First-principles data

With r2SCAN, we obtain for a Zn atom (bonded to 4 O; 3.26 Å from the defect) at an O vacancy (charge 0; the missing O was bonded to 2 In, 1 Ga and 1 Zn; nearest metals Ga at 1.5 Å, Zn at 1.8 Å, In at 2.0 Å, In at 2.5 Å and Zn at 3.3 Å) in amorphous InGaZnO4 (cooled at 3 K/ps) (remark: such values missed their lab check; a learned potential made the glass) a ⁶⁷Zn NQCC (C_Q) of 14.3 MHz and an EFG asymmetry parameter η of 0.32.